Calculated properties

β-hafnium nitride bromide, at 300 K by r2SCAN+rVV10 => lattice thermal conductivity (k$_{L}$) 14 W/m-K, lattice thermal conductivity without isotope scattering 14 W/m-K, κ$_{lat}$ (grain size 100 nm) 9.2 W/m-K, phononic thermal diffusivity 7.5 mm²/s, constant-volume heat capacity 1.87 MJ/(m³ K), heat-capacity-weighted relative anharmonic linewidth (% of phonon frequency) 0.60
bertrandite Be$_{4}$Si$_{2}$O$_{7}$(OH)$_{2}$ by r²SCAN => effective e$_{33}$ along the optimum direction 0.64 C m⁻², largest longitudinal piezoelectric modulus d 2.5 pC/N, largest shear piezoelectric modulus d 1.5 pC/N, hydrostatic charge coefficient d$_{h}$ (absolute value) 5.1 pC/N, largest longitudinal piezoelectric voltage constant 50.2 mV m/N, highest electromechanical coupling constant K² (thickness mode) 3.5 %